Calculated properties

compound & symmetry & method & result \\
\hline
Bi2TeS2 & R3m & r2SCAN+rVV10 & crystallographic density D$_x$ 7.02 g/cm3; energy relative to competing phases 21 meV atom⁻¹; atomization energy per atom 3.10 eV/atom \\
LiSr$_4$CeCd$_4$As$_7$ & R3m & DFT-r2SCAN & bulk modulus K 52 GPa \\
hafnium zirconium nitride HfZrN$_2$ & R$\bar{3}$m & DFT-r2SCAN & Allen-Dynes logarithmic average frequency ω$_{ln}$ calculated with the r2SCAN functional 25.8 meV; London penetration depth λ$_L$ in the clean limit 34 nm; clean-limit coherence length (r2SCAN) 52 nm; relative spread of the superconducting gap Δ$_k$ across the Fermi surface in r2SCAN 48 %; λ⟨ω²⟩ (r2SCAN) 1161 meV² \\
yttrium beryllium germanide YBeGe$_2$ & Cmcm & r2SCAN+rVV10 & magnetic moment 0.00 Bohr magnetons per atom \\